Simulation summary

r2SCAN ΔSCF on r2SCAN+rVV10 geometries predicts that a surface Cu atom (bonded to O, and to Zn of the adsorbate; 1.2 Å below the adsorbate-free surface's top heavy atom) beside reacted ZnEt2 (split into C2H5Zn (on Cu and O) and C2H5O (with O from the slab, with no bond to the surface)) on clean Cu₂O(111) (coverage 0.81 per nm²) (remark: its lab check passed, but had no case like this; another termination may be more stable; the surface is metastable, as it has a lower form; includes a rearrangement of the slab; other products may be lower; less sure for a transition metal in a compound) has a core-level Cu 2p3/2 binding-energy shift (relative to the substrate's own line) of 0.49 eV, an initial-state part of the Cu 2p3/2 shift (relative to the substrate's own line) of 0.40 eV and a final-state (screening) part of the Cu 2p3/2 shift (relative to the substrate's own line) of 0.09 eV.